Simulation summary

[r2SCAN] Zr-Co-In compound Zr5CoIn3 in #193: density = 7.42 g/cm³, energy above competing phases = 37 meV/atom, cohesive energy = 4.83 eV/atom, states at Fermi level = 0.89 per eV per atom
[r2SCAN] V-Rh compound V8Rh in #139: density = 7.14 g/cm³, energy above competing phases = 2 meV/atom, cohesive energy = 4.92 eV/atom, states at Fermi level = 1.17 per eV per atom
[HSE06] Tm2PtN2 (thulium platinum nitride) in #139: density = 13.13 g/cm³, energy above competing phases = -3 meV/atom
[r²SCAN+rVV10] PbGe3 in P-4m2: density = 6.60 g/cm³, energy above competing phases = 189 meV/atom, cohesive energy = 3.63 eV/atom, states at Fermi level = 0.07 per eV per atom
[r²SCAN+D4] Ir-Pt compound IrPt in #166: density = 21.96 g/cm³, energy above competing phases = 25 meV/atom, states at Fermi level = 1.23 per eV per atom
[r²SCAN+rVV10] AgCd2InSe4 (silver cadmium indium selenide) in #121: density = 5.66 g/cm³, energy above competing phases = 1 meV/atom, cohesive energy = 3.02 eV/atom
[r2SCAN] BaVO3 in Pm-3m: density = 6.44 g/cm³, energy above competing phases = 79 meV/atom, cohesive energy = 6.00 eV/atom, states at Fermi level = 0.30 per eV per atom
[r2SCAN] Cu2MnTe3 (copper manganese telluride) in #44: density = 5.87 g/cm³, energy above competing phases = 61 meV/atom, cohesive energy = 3.17 eV/atom, states at Fermi level = 0.56 per eV per atom